First-principles data

r²SCAN run on In7GaS8 in Pm finished: ΔH_f = -0.70 eV/atom